DFT results

Within r²SCAN+rVV10, CaMgBi<sub>2</sub> (P4/nmm) is found to have a density of 6.81 g/cm³, an energy above competing phases of 40 meV/atom, a cohesive energy of 2.91 eV/atom and a states at Fermi level of 0.22 per eV per atom.
Sc<sub>4</sub>Pd<sub>3</sub>Cu (P4/mmm) was studied in DFT (r2SCAN), where its volume equals 17.6 Å³ per atom.